Simulation summary

[PBEsol on r²SCAN+rVV10 geometries] shorted MIM capacitor with a wurtzite Al0.67Sc0.33N(0001) dielectric and Mo(110) electrodes, 8 cation planes thick, ordered alloy with zigzag chains of the rarer cation, bcc Mo strained to fit the film, abrupt single-domain model, with 1 N removed and 1 O added for each outermost cation at its top interface, polarized toward the top interface (remark: not checked against measurements): change in conduction band offset at the top electrode relative to the stoichiometric interface = -0.51 eV